First-principles data

The reaction N-H* + AlMe2(OiPr) → N-AlMe(OiPr)* + CH4 (AlMe2(OiPr) = isopropoxodimethylaluminium) on amorphous Si3N4 with 4.3 NH2 and 4.3 NH per nm² (1.16 nm² cell, gas at 10 Pa) was studied in transition-state theory on HSE06-D3(BJ)//r2SCAN+rVV10 (remark: r2SCAN+rVV10 missed its lab check on sticking probabilities; its edge-sharing tetrahedra may be unusually reactive; one patch of a glass that a learned potential made; the slab has a lower form; with estimated vibrations), where its log10 of the rate constant of the reaction from the adsorbed state in s⁻¹ (250 °C) equals 0.2.
Within transition-state theory on ωB97M-V//r2SCAN+rVV10, the reaction SiMe3(NHSiMe3) → hmds* + H* (by N-H scission, opening one of the surface's Si-O bonds; SiMe3(NHSiMe3) = hexamethyldisilazane) on methylated amorphous SiO2 (a model of SiOCH), with 2.8 Si-CH3 and 1.4 OH per nm² (1.45 nm² cell, gas at 10 Pa) (remark: r2SCAN+rVV10 missed its lab check on sticking probabilities; a higher saddle may lie on the way; one patch of a glass that a learned potential made; the saddle may be that of another motion; the slab may have a lower form; with estimated vibrations) is found to have a log10 of the rate constant of the reaction from the adsorbed state in s⁻¹ (250 °C) of -7.8.